Calculated properties

Calculations on ordered ZnGeAs1.5P0.5 (C2, monoclinic) with DFT (r2SCAN) yield a shear modulus of 47 GPa and an elastic modulus of 115 GPa.
Calculations on ordered Mg3.25Zn1.75SbO7F (I-42m, tetragonal) with DFT (r2SCAN) yield a shear modulus of 65 GPa and an elastic modulus of 168 GPa.
With DFT (r2SCAN), we obtain for Ta3Ga2Si4 (Fddd, orthorhombic) a shear modulus of 130 GPa and an elastic modulus of 316 GPa.
With r2SCAN+U, we obtain for GaCrO3 (R32, rhombohedral) a shear modulus of 116 GPa and an elastic modulus of 299 GPa.
With r2SCAN+rVV10, we obtain for ordered RuTe0.25Se1.75 (R3, rhombohedral) a shear modulus of 101 GPa and an elastic modulus of 246 GPa.
With DFT (r2SCAN), we obtain for Zr4NbMoC2N2 (Pmma) a shear modulus of 149 GPa and an elastic modulus of 368 GPa.
With DFT (r2SCAN), we obtain for TaPd2 (Immm, orthorhombic) a shear modulus of 78 GPa and an elastic modulus of 210 GPa.
With DFT (r2SCAN), we obtain for Ca3BiBO3 (P63/mmc, hexagonal) a shear modulus of 44 GPa and an elastic modulus of 107 GPa.
Calculations on Lu3Y3Ni2 (Pmc21, orthorhombic) with DFT (r2SCAN) yield a shear modulus of 21 GPa and an elastic modulus of 56 GPa.
With r2SCAN+rVV10, we obtain for Mn4GaSe4S4 (F-43m, cubic) a shear modulus of 31 GPa and an elastic modulus of 80 GPa.
With r2SCAN+U, we obtain for majindeite (Mg2Mo3O8) a shear modulus of 85 GPa and an elastic modulus of 219 GPa.
Calculations on Co2TeO6 (P-31m, trigonal) with r2SCAN+U+rVV10 yield a shear modulus of 54 GPa and an elastic modulus of 133 GPa.
Calculations on Y2BiO (P4/nmm, tetragonal) with DFT (r2SCAN) yield a shear modulus of 39 GPa and an elastic modulus of 101 GPa.
With DFT (PBEsol), we obtain for Nb2PSe2 (P63/mmc) a shear modulus of 38 GPa and an elastic modulus of 96 GPa.
Calculations on USc6C6 (P1) with DFT (r2SCAN) yield a shear modulus of 87 GPa and an elastic modulus of 213 GPa.
Calculations on BaHf2SnS6 (Pmc21, orthorhombic) with r2SCAN+rVV10 yield a shear modulus of 27 GPa and an elastic modulus of 67 GPa.